Calculated properties

Crystal; Case; Functional; Remark; Result
Si(111), with one H on each top Si atom; "etch step (*Si)SiCl3 + HCl(g) → *SiH + SiCl4(g) (HCl breaking the last Si-Si back bond; once the site has reacted with 2 HCl), 1.15 nm² cell"; HSE06-D3(BJ)//r²SCAN+rVV10; not checked against measurements; "adsorption energy before reaction (negative if bound) -0.21 eV; reaction energy ΔE = E(separated products) − E(separated reactants), best site found -1.03 eV"
amorphous SiO2 with 4.1 OH per nm²; reaction O-H* + SiH3(NEt2) → O-SiH3* + HNEt2 (first ligand exchange), 1.45 nm² cell; HSE06-D3(BJ)//r²SCAN+rVV10; "r2SCAN+rVV10 missed its lab check on barriers; one patch of a glass that a learned potential made"; "activation energy from an intermediate 0.23 eV; transition-state energy relative to the separated reactants -0.91 eV; reverse barrier height with respect to the products in their adsorbed state 0.39 eV; overall activation energy, largest rise from any state to a later one, with desorption included 0.62 eV"